Calculated properties

formula; space group; system; theory; result
monoclinic BiRuAs; P2₁/c; -; SevenNet-0 (machine-learned potential); lowest optical phonon at the zone centre (negative if imaginary) 35.64 cm⁻¹
cubic Ni₆Pd₂N(111) surface; Fm3̄m; 16.9 Å thick film; HSE06 hybrid DFT; density of states within about 0.2 eV of the Fermi level 0.749 states/eV per atom